Task: estimate the rev-vdW-DF2 result for HCOOH* → HCOO* + H* on EtCp-precovered Ir(211) (1.6 EtCp/nm²) (slab cell with a surface area of 1.82 nm²).
Answer: O-H bond length in the transition state (breaking bond) 1.29 Å, magnitude of the imaginary vibrational wavenumber at the saddle point, slab kept rigid 768 1/cm, net adsorbate charge at the transition state from Bader analysis -0.24 e and ZPE correction to Ea,fwd -0.17 eV

Task: estimate the rev-vdW-DF2 result for the reaction HCOOH* → HCOO* + H* on Rh(211) precovered with 1.7 (MeCp) per nm² (1.78 nm² cell) (remark: the layer has a lower arrangement that the search missed).
Answer: O-H bond length in the transition state (breaking bond) 1.43 Å, magnitude of the imaginary vibrational wavenumber at the saddle point, slab kept rigid 666 1/cm, net adsorbate charge at the transition state from Bader analysis -0.35 e and ZPE correction to Ea,fwd -0.19 eV